vdW-DF-cx run on Y2InTe4 (yttrium indium telluride) (No. 156) finished: D_calc = 5.80 g/cm^3, E_hull (compound itself excluded from the hull) = 118 meV atom⁻¹, DOS at the Fermi level = 0.71 per eV per atom
r²SCAN run on HfTaSi (hafnium tantalum silicide) (No. 139) finished: D_calc = 12.11 g/cm^3, cohesive energy of the solid = 7.03 eV/atom, DOS at the Fermi level = 0.384 per eV per atom
r²SCAN+rVV10 run on Cs2CdSnTe4 (Fddd) finished: D_calc = 4.97 g/cm^3, E_hull (compound itself excluded from the hull) = 19 meV atom⁻¹, cohesive energy of the solid = 2.85 eV/atom
r²SCAN run on CaNiGa3 (Pm-3m) finished: D_calc = 5.39 g/cm^3, E_hull (compound itself excluded from the hull) = 207 meV atom⁻¹, cohesive energy of the solid = 3.38 eV/atom, DOS at the Fermi level = 0.28 per eV per atom
r²SCAN+rVV10 run on Al2BiSb (aluminum bismuth antimonide) (No. 160) finished: D_calc = 5.24 g/cm^3, cohesive energy of the solid = 3.31 eV/atom
r²SCAN+rVV10 run on Ga3OCl5 (No. 14) finished: D_calc = 2.85 g/cm^3, E_hull (compound itself excluded from the hull) = 49 meV atom⁻¹, cohesive energy of the solid = 3.44 eV/atom
r²SCAN run on Ge7Si (No. 215) finished: D_calc = 4.96 g/cm^3, E_hull (compound itself excluded from the hull) = 4 meV atom⁻¹, cohesive energy of the solid = 3.97 eV/atom
r²SCAN run on Ta3Rh3Sb4 (tantalum rhodium antimonide) (No. 220) finished: D_calc = 11.70 g/cm^3, E_hull (compound itself excluded from the hull) = 301 meV atom⁻¹, cohesive energy of the solid = 5.25 eV/atom
r²SCAN run on orthorhombic palladium diselenide finished: D_calc = 6.34 g/cm^3, E_hull (compound itself excluded from the hull) = -41 meV atom⁻¹, cohesive energy of the solid = 3.38 eV/atom; vs measured: density = 6.77 g/cm³ (distorted pyrite-type orthorhombic)
r²SCAN run on ScIrAl (Cmcm) finished: D_calc = 8.52 g/cm^3, E_hull (compound itself excluded from the hull) = 71 meV atom⁻¹, cohesive energy of the solid = 5.90 eV/atom, DOS at the Fermi level = 0.59 per eV per atom
r²SCAN run on YGa2Al2 intermetallic (No. 139) finished: D_calc = 4.98 g/cm^3, E_hull (compound itself excluded from the hull) = 27 meV atom⁻¹, cohesive energy of the solid = 3.83 eV/atom, DOS at the Fermi level = 0.41 per eV per atom
r²SCAN run on Mg2AlNbO6 (magnesium aluminum niobium oxide) (No. 146) finished: D_calc = 4.31 g/cm^3, E_hull (compound itself excluded from the hull) = 40 meV atom⁻¹, cohesive energy of the solid = 6.10 eV/atom